First-principles data

* InGaZnO4 quenched into the amorphous state at 3 K ps⁻¹, O atom (bonded to 1 In, 1 Ga and 1 Zn; to 1 In and 1 Ga without the defect; 3.05 Å from the defect) at an O vacancy (charge 0; the missing O was bonded to 2 In, 1 Ga and 1 Zn; nearest metals Ga at 1.5 Å, Zn at 1.8 Å, In at 2.0 Å, In at 2.5 Å and Zn at 3.3 Å): LAK on r2SCAN geometries (remark: such values missed their lab check; a learned potential made the glass) nuclear quadrupole coupling constant C_Q of ¹⁷O 3.25 MHz
* surface reaction AlH3Br_ads → AlH2Br_ads + H_ads on single-crystal Mo(110): harmonic transition-state theory on rev-vdW-DF2 (remark: this method missed its lab check on barriers; a bond is so stretched that an adsorbate may be little more than its pieces) log10 k_f(200 °C) in s⁻¹ 12.4, log10 k_f(300 °C) in s⁻¹ 12.5, log10 k_f(400 °C) in s⁻¹ 12.6
* clean C54-TiSi2(001), F atom (bonded to W; F-W 1.95 Å; one of 2 alike) of intact adsorbed WF6, at a coverage of 0.64/nm²: r2SCAN on r2SCAN+rVV10 geometries (remark: the thin slab distorts; the surface is metastable, as it has a lower form; at best metastable, as a reacted form is lower) Bader charge on F in the ground state -0.67 e, q_Bader(F) with the core hole (hole charge included) -0.01 e, core-hole-induced increase in the adsorbate's Bader electron count (overestimates CT) 0.64, difference between the highest and lowest initial-state F 1s shifts of like atoms 0.06 eV
* rutile TiO2 supercell (8 formula units) with 1 Dy substituting for Ti and 1 F for O, lowest in energy of the arrangements tried, relaxed to σ_ij = 0, Cm space group, indexed on the ideal rutile cell with a ≤ b: r2SCAN+rVV10 (remark: not checked against measurements) a-axis lattice constant 4.682 Å, length of lattice vector b 4.682 Å, cell length c 3.029 Å, unit-cell volume per formula unit (V/Z) 33.16 Å^3, maximum angular distortion of the unit cell from 90° 2.9 degrees
* the gas-phase dissociation Se(NCO)2 → Se(NCO) + NCO: r2SCAN-D4//ωB97X-D3(BJ) (remark: not checked against measurements) dissociation energy at 0 K 2.38 eV
* hexagonal La2O3 [P-3m1], La vacancy defect (Vac_{La}), M_tot = 1 μ_B at q = -2, M_tot = 0 μ_B at q = -3: HISS + one-dimensional multiphonon theory with HSE06 coupling (remark: one charge is never the lowest (negative U); the host also self-traps holes; from an extrapolated curve; near or past the s-wave limit, so it only shows fast capture; such values missed their lab check badly, and real capture can be far faster) hole-capture cross section of the -3 charge state at 300 K, direct multiphonon process 1.4e-13 cm²
* Ge dangling bond bonded to two Si atoms and one Ge atom near the interface between SiO2 and fully relaxed Si0.5Ge0.5(001), d_int = 0.9 Å (in Si0.5Ge0.5, from interface #1): TASK (remark: one site in one model; one charge is only metastable; the same calculation in HSE06 failed its lab check on Si and SiC) ε(+1/0) − E_VBM, Si0.5Ge0.5 -0.67 eV
* In-Ga-Zn oxide (amorphous, 1:1:2 metal atomic ratio), O atom (bonded to 1 In, 1 Ga and 1 Zn; 2.82 Å from the defect) at an O vacancy (charge 0; the missing O was bonded to 2 In and 2 Zn; nearest metals Zn at 1.7 Å, In at 1.7 Å, In at 2.3 Å, Zn at 3.0 Å and Ga at 3.5 Å): DFT (r2SCAN) (remark: not checked against measurements; a learned potential made the glass; the structure isn't a minimum in HSE06; with the core hole its sign may differ) initial-state ΔBE(O 1s) vs. the O mean in the defect-free film 0.56 eV, initial-state O 1s core-level shift (CLS) from the same atom's binding energy in the pristine structure 0.20 eV
* first-order saddle point for formation of Ir(CO)4 and H2 from IrH(CO)4 and atomic H via gas-phase abstraction, reaction path with 2S+1 = 2: ωB97X-D3(BJ) r(Ir–H) for the bond being broken 1.64 Å, Mayer bond order for the Ir-H bond being cleaved 0.69, hydrogen–hydrogen separation in the developing bond 1.57 Å, MBO of the forming H–H bond 0.04
* one Cr atom on substrate-free graphene with a hexagonal six-atom vacancy whose 6 undercoordinated edge atoms are exchanged for O, as adsorbed: r2SCAN+rVV10 Bader charge of Cr 1.22 e, Hirshfeld magnetic moment of Cr 3.79 μB, total spin moment M_tot 4 μB, minimum Cr–O separation 1.84 Å, minimum Cr–C separation 1.98 Å
* NH2/NH-terminated β-Si3N4(0001) (6.0 and 6.0 nm⁻², respectively), etch step (*N)2Si(OH)2 + HCOOH(g) → (*N)Si(OCHO)(OH)2 + *NH (HCOOH breaking the Si-N back bond; once the site has reacted with 1 H2O; the site also has a dative bond to *NH2), surface area of 1.50 nm² per cell: transition-state theory on r2SCAN+rVV10 (remark: this method missed its lab check on barriers) log10 of the gas-surface reaction rate per open site in s⁻¹ at 1 Torr and 250 °C, gas phase as the initial state -19.8, log10 of the gas-surface reaction rate per open site in s⁻¹ at 1 Torr and 600 °C, gas phase as the initial state -11.6, log10 of the unimolecular rate constant in s⁻¹ at 25 °C, adsorbed state to transition state -35.6, log10 of the unimolecular rate constant in s⁻¹ at 250 °C, adsorbed state to transition state -15.3, log10 of the unimolecular rate constant in s⁻¹ at 600 °C, adsorbed state to transition state -4.5
* [WO2F(OH)2(H2O)]⁻(aq), singlet with a distorted octahedral ligand arrangement: ωB97M-V/SMD//B3LYP-D4 with no outer waters energy of the highest occupied molecular orbital -10.412 eV, E(LUMO) (may correspond to a diffuse state) 0.855 eV, continuum solvation energy -317.7 kJ/mol, electric dipole moment with respect to the center of mass 8.61 D
* adsorbed SiHN(CH3)2 on the Ru/Si-terminated (110) surface of CsCl-type RuSi: optB88-vdW//rev-vdW-DF2 (remark: the same calculation in rev-vdW-DF2 missed its lab check) ΔE_f [CH4(g)/NH3(g)/SiH4(g)/H2(g) reference] 0.07 eV
* the gas-phase dissociation AsH2(OiPr) → AsH2 + OiPr: ωB97M-V//ωB97X-D3(BJ) (remark: not checked against measurements) dissociation energy at 0 K 2.82 eV
* zinc-blende GaAs, Ir interstitial (Ir_{i}), M_tot = 1 μ_B at q = +2, M_tot = 2 μ_B at q = +1: DD-r2SCAN (remark: the spin is unsure; such values missed their lab check) lattice relaxation energy in charge state +2, starting from the relaxed structure of charge state +1 0.10 eV, Huang–Rhys factor S for relaxation in charge state +2 from the geometry of charge state +1 6.6, 1D effective phonon energy ħΩ, charge +2, +2/+1 CCD 13 meV, lattice relaxation energy in charge state +1, starting from the relaxed structure of charge state +2 0.10 eV, Huang–Rhys factor S for relaxation in charge state +1 from the geometry of charge state +2 6.8, 1D effective phonon energy ħΩ, charge +1, +2/+1 CCD 14 meV
* HfZrO4 [Pc], S on O's site, an ordered alloy, in its lowest form at each charge: DFT (r2SCAN) (remark: not checked against measurements) relaxation volume for q = -1, E_F at the VBM 11.6 Å^3, relaxation volume in charge state -1 with the Fermi level at the conduction band minimum 9.6 Å^3
* SiC [P63mc], interstitial H at the C core of the basal 90° Shockley partial, 4H polytype, Burgers vector 1/3⟨1-100⟩, line along ⟨11-20⟩, glide plane (0001), core structure: glide set, with the single-period reconstruction, one defect per 12.3 Å of line: DFT (r2SCAN) shortest interatomic distance from H in the bulk crystal (charge state +1) 1.11 Å, Löwdin charge of H in the bulk, charge state +1 0.27 e
* In-Ga-Zn oxide (amorphous, 1:3:2 metal atomic ratio), hydroxyl's O at interstitial H (charge +1): LAK on r2SCAN geometries (remark: such values missed their lab check; a learned potential made the glass) site-averaged magnitude of C_Q for ¹⁷O coordinated to 1 In and 2 Zn (3 sites) 5.44 MHz
* neutral complex [ZrCl3(OH)(H2O)2] in water, singlet with a distorted octahedral ligand arrangement: ωB97M-V/SMD//B3LYP-D4 with no outer waters energy of the highest occupied molecular orbital -10.482 eV, E(LUMO) (may correspond to a diffuse state) 0.270 eV, continuum solvation energy -119.8 kJ/mol, molecular dipole moment 11.14 D
* In-Ga-Zn oxide (amorphous, 5:1:3 metal atomic ratio), O atom (neighbours Zn at 1.96 Å (which has 4 O), In at 2.09 Å (6 O), In at 2.17 Å (3 O), In at 2.55 Å (6 O); 4.23 Å from the defect) at an O vacancy holding one H (charge 0; as H on metal; the missing O was bonded to 2 In, 1 Ga and 1 Zn; nearest metals Ga at 2.0 Å, In at 2.1 Å, In at 2.2 Å, Zn at 2.4 Å and In at 3.4 Å): LAK on r2SCAN geometries (remark: a learned potential made the glass; this form is never the stable one in HSE06) s-orbital spin population in the atom's PAW sphere 0.003 electrons, atomic p spin population (PAW sphere) 0.054 electrons
* amorphous HfO2 with 6.7 OH per nm², reaction O-H* + HfCp2Me2 → O-Hf(C5H5)Me2* + CpH (HfCp2Me2 = bis(cyclopentadienyl)dimethylhafnium) at a full inhibitor layer of acetylacetone (enol) (bound by Hacac + OH* → C5H7O2* + H2O; 3.3 per nm²), 1.19 nm² cell: rev-vdW-DF2//r2SCAN+rVV10 (remark: not checked against measurements; from a constrained structure, not a true saddle; one patch of a glass that a learned potential made) E_TS relative to the separated reactants 3.72 eV, activation barrier from the adsorbed state 4.28 eV, ΔE‡ shift of the TS level by the inhibitor (inhibited − uninhibited, best site on each) 3.49 eV
* one F atom replacing one O atom in amorphous In-Ga-Zn oxide (In:Ga:Zn atomic ratio 2:2:1), charge +1, as a fluoride ion, with F bonded to Ga at 1.90 Å, Ga at 1.98 Å, In at 2.52 Å: DFT (r2SCAN) (remark: a learned potential made the glass) wavenumber of the highest harmonic normal mode of the defect in a frozen host 474 cm⁻¹, Bader charge on that F atom -0.80 e
* Ga2O3 in the amorphous state, O atom (bonded to 3 Ga; 3.48 Å from the defect) at interstitial H (charge -1; as a hydroxyl; nearest metals Ga at 2.5 Å, Ga at 2.6 Å, Ga at 2.6 Å, Ga at 2.7 Å and Ga at 3.0 Å): HSE06 on r2SCAN geometries (remark: such values missed their lab check; a learned potential made the glass; metals trap two of the electrons, and in HSE06 such forms are almost never as stable as charge +1) nuclear quadrupole coupling constant C_Q of ¹⁷O 5.94 MHz
* Zn(H2PO2)(H2O)5⁺ (aq), octahedral, singlet, ligand bound by 1 O; ligand, in any protonation state: hypophosphite: B3LYP-D4/C-PCM with no outer waters O–H bond length of the H with the most positive partial charge 0.971 Å, zero-point energy 392.9 kJ/mol, co-ordination number of the zinc centre 6